Simulation summary

Formula  System  Functional  Remark  Result
an isolated pair of neutral Ge and Tc atoms  lowest electronic state found, relative to the separate atoms  scalar-relativistic MP2  not checked against measurements  interatomic potential energy U(r) at r = 1 Å 149.3 eV; interatomic potential energy U(r) at r = 1.1 Å 94.98 eV; interatomic potential energy U(r) at r = 1.3 Å 37.62 eV; interatomic potential energy U(r) at r = 1.4 Å 22.65 eV; interatomic potential energy U(r) at r = 1.5 Å 13.04 eV; interatomic potential energy U(r) at r = 1.6 Å 6.996 eV
an isolated pair of neutral N and Y atoms  lowest electronic state found, relative to the separate atoms  scalar-relativistic r²SCAN  not checked against measurements  interatomic potential energy U(r) at r = 0.45 Å 792.7 eV; interatomic potential energy U(r) at r = 0.5 Å 589.5 eV; interatomic potential energy U(r) at r = 0.6 Å 343.2 eV; interatomic potential energy U(r) at r = 0.7 Å 202.9 eV; interatomic potential energy U(r) at r = 0.8 Å 118.4 eV; interatomic potential energy U(r) at r = 0.9 Å 67.76 eV
an isolated pair of neutral Mg and Tl atoms  lowest electronic state found, relative to the separate atoms  scalar-relativistic PBE0  not checked against measurements; lacks spin-orbit coupling, which matters here  interatomic potential energy U(r) at r = 2.6 Å -0.175 eV; interatomic potential energy U(r) at r = 2.8 Å -0.360 eV
Ru–In pair (neutral atoms, isolated)  lowest state found, referenced to the free atoms  scalar-relativistic r²SCAN  not checked against measurements  interatomic potential energy U(r) at r = 0.35 Å 8463.4 eV; interatomic potential energy U(r) at r = 0.4 Å 5807.3 eV; interatomic potential energy U(r) at r = 0.45 Å 4163.6 eV; interatomic potential energy U(r) at r = 0.5 Å 3086.6 eV; interatomic potential energy U(r) at r = 0.6 Å 1765.8 eV; interatomic potential energy U(r) at r = 0.7 Å 1014.0 eV
Cr–Pd pair (neutral atoms, isolated)  lowest state found, referenced to the free atoms  scalar-relativistic LDA  not checked against measurements  interatomic potential energy U(r) at r = 1.2 Å 40.92 eV; interatomic potential energy U(r) at r = 1.3 Å 24.22 eV; interatomic potential energy U(r) at r = 1.4 Å 14.16 eV; interatomic potential energy U(r) at r = 1.5 Å 7.708 eV; interatomic potential energy U(r) at r = 1.6 Å 3.405 eV; interatomic potential energy U(r) at r = 1.8 Å -0.797 eV
Cr–Se pair (neutral atoms, isolated)  lowest state found, referenced to the free atoms  scalar-relativistic r²SCAN  not checked against measurements  interatomic potential energy U(r) at r = 2 Å -2.429 eV
Nb–Tl pair (neutral atoms, isolated)  lowest state found, referenced to the free atoms  scalar-relativistic ωB97M-V  not checked against measurements  interatomic potential energy U(r) at r = 0.8 Å 733.7 eV; interatomic potential energy U(r) at r = 0.9 Å 447.6 eV; interatomic potential energy U(r) at r = 1 Å 281.2 eV
N–Mo pair (neutral atoms, isolated)  lowest state found, referenced to the free atoms  scalar-relativistic ωB97M-V  not checked against measurements  interatomic potential energy U(r) at r = 1 Å 31.07 eV; interatomic potential energy U(r) at r = 1.1 Å 14.63 eV; interatomic potential energy U(r) at r = 1.2 Å 5.116 eV; interatomic potential energy U(r) at r = 1.3 Å -0.345 eV; interatomic potential energy U(r) at r = 1.4 Å -3.310 eV; interatomic potential energy U(r) at r = 1.5 Å -4.682 eV